[r2SCAN meta-GGA] zinc-blende gallium arsenide, Ni at an interstitial site (Ni_i), spin magnetic moments of 1 and 0 μB in charge states +1 and 0, respectively, metastable in charge state 0 (remark: one charge would lose its carrier to a band; such energies were too low in their lab check): vertical optical emission energy, conduction band to defect, charge +1 before capture = 0.35 eV, vertical optical transition energy for hole ionization at q = +1 = 0.60 eV
[ωB97X-D3(BJ)] gas-phase silylation reaction Ga(CH3)3 + Si2H6 → Ga(SiH3)(CH3)2 + SiH3CH3: r_Ga–Si (new bond in product 1) = 2.40 Å, Mayer bond order of the new Ga-Si bond in the first product = 0.92, first product's Hirshfeld charge on gallium = 0.43 e, interatomic distance R(Si-C) of the newly created bond in the second product = 1.87 Å, MBO of the newly formed Si–C bond in product 2 = 1.10, partial atomic charge of silicon in the second product (Hirshfeld method) = 0.31 e
[r2SCAN meta-GGA] InGaZnO4 in a low-density amorphous state at 4.75 g/cm³, O atom (bonded to 2 In and 2 Zn at 1.98 to 2.20 Å), quenched structure 2, no defects (remark: such values missed their lab check; a learned potential made the glass): ¹⁷O quadrupolar coupling constant C_Q = -2.47 MHz, asymmetry parameter of the nuclear quadrupole interaction = 0.45
[r2SCAN meta-GGA] Ir (iridium) (Fm-3m, no. 225), pure shear stress on the (110) plane in the [001] direction: length of the most stretched Ir–Ir bond at 0% shear strain = 2.718 Å, length of the most stretched Ir–Ir bond at 1.4% shear strain = 2.731 Å, length of the most stretched Ir–Ir bond at 3.5% shear strain = 2.753 Å, length of the most stretched Ir–Ir bond at 7% shear strain = 2.791 Å, length of the most stretched Ir–Ir bond at 10.5% shear strain = 2.833 Å
[r2SCAN meta-GGA] amorphous In-Ga-Zn oxide (In:Ga:Zn = 2:1:2), O atom (neighbours Ga at 1.87 Å (which has 4 O), Zn at 2.10 Å (4 O), In at 2.26 Å (5 O), In at 2.30 Å (4 O); 2.08 Å from the defect) at an O vacancy (charge +1; the missing O was bonded to 2 In and 1 Ga; nearest metals In at 1.7 Å, In at 2.1 Å, Ga at 2.1 Å, Ga at 3.2 Å and Zn at 3.4 Å) (remark: a learned potential made the glass; it may ionize in a larger cell; this form is never the stable one in HSE06): site-projected s spin magnetisation (PAW sphere) = 0.007 electrons, p-orbital spin population in the atom's PAW sphere = 0.054 electrons
[r2SCAN on r2SCAN+rVV10 geometries] CoSi2(111) without adsorbates, its outer trilayer consisting of one Co plane between two Si planes, C atom (bonded to 3 H and Si; one of 3 alike) of intact adsorbed SiMe3(OMe), at a coverage of 0.91/nm²: Bader charge on C in the ground state = -0.82 e, range (max − min) of C 1s shifts over like atoms in the initial-state approximation = 0.29 eV
[ωB97M-V/SMD//B3LYP-D4] transition state 2 of the Ge(SiH3)F2-SiH3 + OH⁻ reaction in aqueous solution (Ge–Si scission, cluster model of SiGe), 3 further explicit waters, etchant at 1 mol/L, associative path; at this point: Ge-Si breaks and H transfer: net atomic charge of the germanium centre from intrinsic atomic orbitals = 1.41 e, IAO atomic charge on the departing Si atom = -0.06 e
[DFT (PBEsol)] grain boundary self-diffusion along the (11-21)[1-100] symmetric tilt boundary in hcp Ti (remark: the same calculation in r2SCAN missed its lab check): v_Ti migration energy, [1-100] direction = 0.17 eV, v_Ti migration energy, [11-2-6] direction = 0.17 eV, diffusion barrier of the Ti self-interstitial along [1-100] = 0.47 eV
[ωB97M-V//ωB97X-D3(BJ)] WOF4 + N2H4 → WO(NH2NH)F3 + HF (gas-phase protonolysis) (remark: this method missed its lab check on transition metals' reaction enthalpies): heat of reaction ΔH at 298 K = 15.8 kJ/mol, Gibbs free energy of the products relative to the reactants at 100 °C and 1 bar = 22.2 kJ/mol, Gibbs free energy of the products relative to the reactants at 200 °C and 1 bar = 23.6 kJ/mol, Gibbs free energy of the products relative to the reactants at 300 °C and 1 bar = 24.8 kJ/mol, Gibbs free energy of the products relative to the reactants at 400 °C and 1 bar = 25.8 kJ/mol
[r2SCAN on r2SCAN+rVV10 geometries] bare α-Al2O3(0001), O atom (bonded to C; one of 3 alike) of intact adsorbed W(CO)6, coverage 0.73 per nm²: Bader charge on O in the ground state = -1.11 e
[HSE06 (relaxed in HSE06)] N on O's site in amorphous In-Ga-Zn oxide (In:Ga:Zn = 2:1:1) (remark: a learned potential made the glass; not checked against measurements, and a related check on crystals missed): standard deviation of the (+1/-1) charge transition level over sites = 0.23 eV, standard deviation of the (+1/0) charge transition level over sites = 0.40 eV, standard deviation of the (0/-1) charge transition level over sites = 0.35 eV, standard deviation across defect sites of the +1/-1 thermodynamic transition level measured from the valence band edge = 0.24 eV, standard deviation across defect sites of the +1/0 thermodynamic transition level measured from the valence band edge = 0.40 eV, standard deviation across defect sites of the 0/-1 thermodynamic transition level measured from the valence band edge = 0.36 eV
[DD-r2SCAN] diamond cubic silicon, vacancy–Bi complex (V_Si–Bi_Si), total magnetic moment 2 μB for q = +1 and 1 μB for q = 0 (remark: the spin is unsure; may be a broken-symmetry spin state): mass-weighted displacement ΔQ between charge states +1 and 0 = 1.56 amu^½ Å, largest single-atom relaxation between charge states +1 and 0 = 0.13 Å